DFT results

crystal, symmetry, case, method, remark, result
orthorhombic Ni5ZnGa2, No. 65, -, r²SCAN with HSE06's edges, -, Schottky barrier for electrons against GaN(10−10) by r2SCAN with HSE06's edges 1.34 eV; Schottky barrier for holes against GaN(10−10) by r2SCAN with HSE06's edges 1.86 eV
Pb(111) contact to ML HfS2, -, -, r²SCAN+rVV10, -, unrelaxed work of separation 0.482 J/m²; spacing 3.12 Å; work function of the contact 3.84 eV; change of vacuum level on adding the sheet 1.24 eV
tetragonal Al2WO6, No. 136, partner: Ag(001), r²SCAN, -, work of adhesion to Ag(001) by r2SCAN 0.29 J/m²
"TaP(101) (I41md) deposited on MgO(100) (Fm-3m), coincidence cell 2", -, -, r²SCAN+rVV10, this method failed a lab check: work of separation, work of separation 0.586 J/m²